First-principles data

* KHfS2F [No. 11]: DFT (r2SCAN) hole mass (along b) 0.20 m_e, hole mass (along c) 7.2 m_e
* Ac3Nb2N5S2 [No. 139]: DFT (r2SCAN) hole mass (in the ab plane) 0.78 m_e
* NiCl2·4H2O [No. 14]: r2SCAN+U+rVV10 hole mass (along b) 22 m_e, hole mass (at 19° from the normal to the ab plane) 35 m_e
* Sr3Mn2TaO9 [No. 164]: r2SCAN+U hole mass (in the ab plane) 0.49 m_e, hole mass (along c) 0.40 m_e
* C3H9In [No. 148]: r2SCAN+rVV10 hole mass (in the ab plane) 5.9 m_e, hole mass (along c) 48 m_e
* BaZnS2 [No. 62]: r2SCAN+rVV10 hole mass (along a) 0.28 m_e, hole mass (along c) 2.6 m_e, hole mass (along b) 3.8 m_e
* VO(PO4) [P21/c]: DFT (r2SCAN) hole mass (at 8° from the normal to the bc plane) 2.3 m_e, hole mass (along b) 3.1 m_e, hole mass (at 8° from c) 4.9 m_e
* CuSeO3 [P21/c]: DFT (r2SCAN) hole mass (along b) 7.9 m_e, hole mass (along c) 14 m_e, hole mass (normal to the bc plane) 26 m_e